Computed values

crystal & case & functional & remark & surface stress along the cell's 5.11 Å edge (positive if tensile) [N/m] & surface stress perpendicular to the cell's 5.11 Å edge (positive if tensile) [N/m] & magnitude of the shear surface stress along the cell's 5.11 Å edge [N/m] \\
\hline
M-phase (P21/c) Hf₀.₅Zr₀.₅O₂ (011) film with 5 layers of metal ions and vacuum on both sides & alternately stacked hafnium and zirconium planes, uncoated & r²SCAN+rVV10 & not checked against measurements & -0.32 & 3.72 & 0.02 \\